First-principles data

Ca₃SeTe₂ (P6̄m2) was studied in PET-OMat-S (machine-learned potential), where its incompressibility equals 39 GPa.
Within DFT-PBE, intermetallic Li₂MgSn (P4/mmm) is found to have an incompressibility of 32 GPa.
ScIn2AlO6 (R3) was studied in SevenNet-l3i5 (machine-learned potential), where its incompressibility equals 170 GPa.
Within DFT-PBEsol, GaAlAsP (I212121) is found to have an incompressibility of 78 GPa.
In the lab, Sb (trigonal, R-3m) shows a bulk modulus of 40.4 GPa (single crystal, 295 K, Reuss value from single-crystal elastic constants). Within r²SCAN+D4, antimony (Sb) (R3̄m) is found to have an incompressibility of 64 GPa.
Within SevenNet-0 (machine-learned potential), ordered GaP₀.₄As₀.₂Sb₀.₄ (Cm) is found to have an incompressibility of 54 GPa.
Within DFT-PBE, strontium yttrium indium telluride (Sr₂YInTe₅) (Cmc2₁) is found to have an incompressibility of 30 GPa.
In the lab, HfC (Fm-3m) shows a bulk modulus of 241 GPa (298 K). Within DFT (r2SCAN), rock-salt HfC (Fm-3m) is found to have an incompressibility of 246 GPa.
As measured, CdS (hexagonal, P63mc) has a bulk modulus of 59 GPa (293 K, polycrystal average from single-crystal data). Within LAK, rocksalt cadmium sulfide is found to have an incompressibility of 72 GPa.
ordered InP₀.₅As₀.₅ (P3m1) was studied in DFT-PBE, where its incompressibility equals 53 GPa.
Within revPBE, TiTaC2 (P4/mmm) is found to have an incompressibility of 286 GPa.
Within DFT (LDA), marcasite-type ruthenium diarsenide (Pnnm) is found to have an incompressibility of 177 GPa.
Within PET-OMat-S (machine-learned potential), ordered InAs₀.₅Sb₀.₅ (P3m1) is found to have an incompressibility of 42 GPa.
cobalt molybdenum vanadium phosphide (Co₂MoVP₄) (P6̄m2) was studied in MACE-MPA-0 (machine-learned potential), where its incompressibility equals 206 GPa.
TiW4Ru5 (P4/mmm) was studied in PET-OMAD-S (machine-learned potential), where its incompressibility equals 287 GPa.
PbSi₂C₃ (P3m1) was studied in PW91, where its incompressibility equals 148 GPa.
ordered Sc₀.₅Ga₀.₂₅Al₀.₂₅N (P4/mmm) was studied in DFT-PBEsol, where its incompressibility equals 217 GPa.
Within MACE-MPA-0 (machine-learned potential), Al₆P₅As (Cm) is found to have an incompressibility of 77 GPa.
intermetallic TaRu₂Al (P4/mmm) was studied in DFT-PBE, where its incompressibility equals 229 GPa.
Within DFT-PBEsol, silver copper aluminum selenide (AgCuAl₂Se₄) (I4̄) is found to have an incompressibility of 68 GPa.
tin nitride (Sn₆N) (P3̄1c) was studied in GFN1-xTB (tight binding), where its incompressibility equals 191 GPa.
Within PET-OMat-S (machine-learned potential), indium aluminum nitride (In₂AlN₃) (P3m1) is found to have an incompressibility of 136 GPa.
Within MACE-MPA-0 (machine-learned potential), PbSiGe₂ (P4̄m2) (at the lattice parameters of SnSiGe₂) is found to have an incompressibility of 64 GPa.
Measurements on InSb (zincblende, F-43m) find a bulk modulus of 46 GPa. indium antimonide (InSb) (Immm) was studied in DFT-PBE, where its incompressibility equals 47 GPa.